Compound, Symmetry, Method, Atomic volume [Å3/atom]
B3Cr2Y2, No. 12, PBEsol, 15